Computed values

At the GGA-PBEsol level, KLaFeTaO$_6$ in F$\bar{4}$3m, No. 216 (remark: doubtful: the cells may be in different spin or electronic states, so their differences needn't come from the stated change) shows a near-Fermi-level density of states (DOS, window half-width ≈ 0.2 eV) of 0.235 states/eV per atom, a spin polarization near the Fermi level of 7.12 % and a largest atomic spin magnetic moment of 3.789 μB.
According to PW91, AgSb2GaSe5 in P3m1 has a near-Fermi-level density of states (DOS, window half-width ≈ 0.2 eV) of 0.219 states/eV per atom.
At the PBE+D3(BJ) level, HfTaS2Se2 in Pm (+3% biaxial strain in the (100) plane) shows a near-Fermi-level density of states (DOS, window half-width ≈ 0.2 eV) of 0.404 states/eV per atom, a ΔE vs. the undeformed cell of 19.02 meV atom⁻¹ and an avg. in-plane stress (+ = tension) of 4.603 GPa.
At the rev-vdW-DF2 level, Y$_2$AuAlTe$_5$ in P3m1, No. 156 (under biaxial strain of +0.8% in the (10$\bar{1}$0) plane) shows a near-Fermi-level density of states (DOS, window half-width ≈ 0.2 eV) of 0.239 states/eV per atom, a ΔE vs. the undeformed cell of 0.495 meV atom⁻¹ and an avg. in-plane stress (+ = tension) of 0.354 GPa.
According to SCAN, Ru$_2$RhNiAl$_4$ in R$\bar{3}$m, No. 166 has a near-Fermi-level density of states (DOS, window half-width ≈ 0.2 eV) of 0.177 states/eV per atom.
At the LDA+SOC level, SiGa in P6$_3$/mmc, No. 194 shows a near-Fermi-level density of states (DOS, window half-width ≈ 0.2 eV) of 0.416 states/eV per atom and an average Fermi velocity of 12.06 10⁵ m/s.
At the GGA-PBE level, SrTl in Pm-3m shows a near-Fermi-level density of states (DOS, window half-width ≈ 0.2 eV) of 0.565 states/eV per atom and an average Fermi velocity of 7.796 10⁵ m/s.
According to GGA-PBEsol, ThPt$_2$Si$_2$ in I4/mmm, No. 139 (under biaxial strain of -3.6% in the (100) plane) has a near-Fermi-level density of states (DOS, window half-width ≈ 0.2 eV) of 0.445 states/eV per atom, a ΔE vs. the undeformed cell of 47.34 meV atom⁻¹ and an avg. in-plane stress (+ = tension) of -12.57 GPa.
At the WC level, WZrSeTe3 in P3m1 (-2.25% uniaxial strain along [1-100]) shows a near-Fermi-level density of states (DOS, window half-width ≈ 0.2 eV) of 0.374 states/eV per atom.
According to DFT-LDA, GaSb$_3$Se$_4$Te$_2$ in R3m, No. 160 (in the ScSb$_3$Se$_4$Te$_2$ lattice) (remark: doubtful) has a near-Fermi-level density of states (DOS, window half-width ≈ 0.2 eV) of 0.079 states/eV per atom.
According to GGA-PBEsol, Ti$_2$InN in P6$_3$/mmc, No. 194 has a near-Fermi-level density of states (DOS, window half-width ≈ 0.2 eV) of 0.549 states/eV per atom.
According to GGA-PBE, ordered Si$_{0.5}$Ge$_{0.5}$ in P6$_3$/mmc, No. 194 (remark: doubtful) has a near-Fermi-level density of states (DOS, window half-width ≈ 0.2 eV) of 0.348 states/eV per atom and an average Fermi velocity of 11.68 10⁵ m/s.
According to PW91, HfTaN$_2$ in P4/mmm, No. 123 (in the HfWN$_2$ lattice) has a near-Fermi-level density of states (DOS, window half-width ≈ 0.2 eV) of 0.376 states/eV per atom and an average Fermi velocity of 9.572 10⁵ m/s.
At the GGA-PBEsol level, MnCoNi6 in P4/mmm shows a near-Fermi-level density of states (DOS, window half-width ≈ 0.2 eV) of 1.192 states/eV per atom, a spin polarization near the Fermi level of -58.99 % and a largest atomic spin magnetic moment of 3.248 μB.
At the WC level, CrHg$_6$ in Fm$\bar{3}$m, No. 225 shows a near-Fermi-level density of states (DOS, window half-width ≈ 0.2 eV) of 0.540 states/eV per atom, a spin polarization near the Fermi level of 17.82 % and a largest atomic spin magnetic moment of 3.796 μB.
At the GGA-PBEsol level, Ta$_5$Nb in P2/m, No. 10 ((001) biaxial strain, ε$_∥$ = +1.5%, ε$_⊥$ = 0) shows a near-Fermi-level density of states (DOS, window half-width ≈ 0.2 eV) of 1.342 states/eV per atom, a ΔE vs. the undeformed cell of 10.50 meV atom⁻¹ and an avg. in-plane stress (+ = tension) of 6.327 GPa.